DD-r2SCAN run on monoclinic HfO2 (space group P21/c), Li on Hf's site, in its lowest form at each charge (remark: not checked against measurements) finished: relaxation volume in charge state -1 with the Fermi level at the valence band maximum = 3.1 Å³, ΔV_rel (q = -1, EF = EC) = 1.8 Å³, dΔE_f/dε for (001) in-plane biaxial strain (positive in tension), q = -1, εF = 0 at the VBM = -15 meV/%, strain derivative of the defect formation energy under uniaxial tension along [100], charge state -1, Fermi level at the VBM = -102 meV/%
DD-r2SCAN run on 4H-silicon carbide, oxygen–oxygen defect pair (O_C–O_i), minimum-energy configuration at every charge state (remark: not checked against measurements) finished: relaxation volume in charge state +2 with the Fermi level at the valence band maximum = 8.5 Å³, ΔV_rel (q = +2, EF = EC) = 9.4 Å³, dΔE_f/dε for (001) in-plane biaxial strain (positive in tension), q = +2, εF = 0 at the VBM = -496 meV/%, lowest slope of formation energy vs. tensile strain among defect orientations, uniaxial stress along [100], charge +2, Fermi level at the valence band maximum = -299 meV/%, maximum strain derivative of the defect formation energy over orientations, uniaxial tension along [100], charge state +2, Fermi level at the VBM = 4 meV/%
HSE06 run on diamond cubic silicon, substitutional manganese dopant (Mn_Si), minimum-energy configuration at every charge state finished: relaxation volume in charge state -2 with the Fermi level at the valence band maximum = 7.0 Å³, ΔV_rel (q = -2, EF = EC) = 12.7 Å³, dΔE_f/dε for (001) in-plane biaxial strain (positive in tension), q = -2, εF = 0 at the VBM = -54 meV/%, strain derivative of the defect formation energy under uniaxial tension along [110], charge state -2, Fermi level at the VBM = -25 meV/%
HSE06 run on InGaZnO4 (space group P2/m), Ti on Ga's site, with its cations ordered, in its lowest form at each charge (remark: not checked against measurements) finished: relaxation volume in charge state +1 with the Fermi level at the valence band maximum = 4.2 Å³, ΔV_rel (q = +1, EF = EC) = 7.9 Å³, dΔE_f/dε for (001) in-plane biaxial strain (positive in tension), q = +1, εF = 0 at the VBM = 76 meV/%, strain derivative of the defect formation energy under uniaxial tension along [100], charge state +1, Fermi level at the VBM = 20 meV/%
r²SCAN run on wurtzite gallium nitride, silver at an interstitial site (Ag_i), minimum-energy configuration at every charge state (remark: not checked against measurements) finished: relaxation volume in charge state +1 with the Fermi level at the valence band maximum = 19.9 Å³, ΔV_rel (q = +1, EF = EC) = 25.6 Å³, dΔE_f/dε for (001) in-plane biaxial strain (positive in tension), q = +1, εF = 0 at the VBM = -335 meV/%, lowest slope of formation energy vs. tensile strain among defect orientations, uniaxial stress along [100], charge +1, Fermi level at the valence band maximum = -118 meV/%, maximum strain derivative of the defect formation energy over orientations, uniaxial tension along [100], charge state +1, Fermi level at the VBM = -102 meV/%
HSE06 run on wurtzite aluminum nitride (space group P63mc), hafnium–oxygen defect pair (Hf_Al–O_N), minimum-energy configuration at every charge state (remark: not checked against measurements) finished: relaxation volume in charge state -1 with the Fermi level at the valence band maximum = 13.0 Å³, ΔV_rel (q = -1, EF = EC) = 6.0 Å³, dΔE_f/dε for (001) in-plane biaxial strain (positive in tension), q = -1, εF = 0 at the VBM = -349 meV/%, lowest slope of formation energy vs. tensile strain among defect orientations, uniaxial stress along [100], charge -1, Fermi level at the valence band maximum = -136 meV/%, maximum strain derivative of the defect formation energy over orientations, uniaxial tension along [100], charge state -1, Fermi level at the VBM = -118 meV/%
HSE06 run on sapphire (alumina), substitutional palladium on the aluminum site (Pd_Al), minimum-energy configuration at every charge state (remark: not checked against measurements) finished: relaxation volume in charge state +1 with the Fermi level at the valence band maximum = 5.2 Å³, ΔV_rel (q = +1, EF = EC) = 13.4 Å³, dΔE_f/dε for (001) in-plane biaxial strain (positive in tension), q = +1, εF = 0 at the VBM = -52 meV/%, strain derivative of the defect formation energy under uniaxial tension along [100], charge state +1, Fermi level at the VBM = -18 meV/%